Calculated properties

hydroxylated α-cristobalite SiO2(101) (single silanols, 4.9 OH/nm²), reaction O-Si(OEt)3* + H → O-Si(OEt)2(OCHMe)* + H2 (hydrogen abstraction by a radical; following O-H* + Si(OEt)4 → O-Si(OEt)3* + EtOH; the grafted Si is bonded to one O of the surface), 1.63 nm² cell | HSE06-D3(BJ)//r²SCAN+rVV10 with a CCSD(T) cluster correction (remark: not checked against measurements) | activation energy from the adsorbed state: 0.35 eV | ETS relative to the separated reactants: 0.41 eV | backward activation energy from the adsorbed product complex: 0.64 eV | maximum rise in energy from any state to a later one on the full reaction and desorption profile: 0.41 eV